formula & symmetry & system & method & formation energy E$_{f}$ [eV] \\
\hline
fluorite-type titanium hydride & - & neutral N interstitial defect, H-rich case, periodic cell with 48 atoms & PET-OMat-S (machine-learned potential) & -0.36 \\
Sc2YAlO6 & Cm & neutral Y-on-Sc antisite (site 1 of 2), 30-atom cell, from the pure elements & MACE-MPA-0+D3(BJ) (machine-learned potential) & 0.54 \\
ordered Ge$_{0.1}$Si$_{0.9}$ & R3m, rhombohedral & neutral Si-on-Ge antisite defect, Ge-rich case, periodic cell with 40 atoms & PET-OMat-S (machine-learned potential) & -0.08 \\
MgCuAs & P4/nmm, tetragonal & neutral As-site vacancy, 24-atom supercell, elemental reference states & GGA-PBE & 1.87 \\
ordered WS$_{1.5}$Se$_{0.5}$ & R3m, rhombohedral & neutral W-site vacancy (next to 6 S), 24-atom supercell, elemental reference states & PET-OMat-S+D3(BJ) (machine-learned potential) & 6.17 \\
MgSe2O5 & Pbcn & neutral Mg vacancy, 32-atom cell, from the pure elements & GGA-PBEsol & 8.25 \\
TiHfCN & R3m, rhombohedral & neutral C-on-N antisite defect, 28-atom supercell, elemental reference states & GGA-PBEsol & 2.04 \\
L10 PtPd & - & neutral Pt-site vacancy, biaxially strained by -0.75% in the (001) plane, supercell of 32 atoms, platinum-rich & GGA-PBE & 1.27 \\